Crystal; Space group; Method; Calculated band gap [eV]; expt.
SrAg2SiS4; I222; r²SCANh; 1.8; SrAg2SiS4 (tetragonal, I-42m): band gap 2.08 eV
Sc3C4; P4/n; r2SCAN; 0.0; -
Y4Ga2O9; P21/c; HSE06; 5.3; -
Ru2VIn; Fm-3m; HSE06; 0.2; -
Mg2Ta2V2O9; P-3c1; HSE06; 2.5; -
CsGe; C2/c; G0W0 with spin-orbit coupling; 2.4; -
SrLaAlGeO6; F-43m; HSE06; 5.2; -
Mg3Be12Al2N12; P-31m; HSE06; 5.6; -